Within r2SCAN, Mg3Au4Zn7 in C2/m is found to have a bulk resistivity times mean free path along the axis where the product is largest of 18.7 ×10⁻¹⁶ Ω m².
Y3Au2Ga7 in Cmmm was studied in r2SCAN, where its bulk resistivity times mean free path along the axis where the product is largest equals 37.1 ×10⁻¹⁶ Ω m².
Within r2SCAN, Pd2TeSe2 in P21/m is found to have a bulk resistivity times mean free path along the axis where the product is largest of 43.2 ×10⁻¹⁶ Ω m².
Within r²SCAN+rVV10, monoclinic RbEuGeS₄ in P2₁, No. 4 is found to have a bulk resistivity times mean free path along the axis where the product is largest of 622 ×10⁻¹⁶ Ω m² and a transport spin polarization Pt of 99 %.
tetragonal ScPtAl₅ in P4/mmm, No. 123 was studied in r2SCAN, where its bulk resistivity times mean free path along the axis where the product is largest equals 25.8 ×10⁻¹⁶ Ω m².
orthorhombic V₃CrFe₂ in Cmmm, No. 65 was studied in r2SCAN, where its bulk resistivity times mean free path along the axis where the product is largest equals 13.3 ×10⁻¹⁶ Ω m² and its transport spin polarization Pt equals 17 %.
trigonal V₄Cr₃Fe₂ in P-3m1, No. 164 was studied in r2SCAN, where its bulk resistivity times mean free path along the axis where the product is largest equals 69.9 ×10⁻¹⁶ Ω m².
monoclinic PtCu₃Au₄ in C2/m, No. 12 was studied in r2SCAN, where its bulk resistivity times mean free path along the axis where the product is largest equals 13.1 ×10⁻¹⁶ Ω m².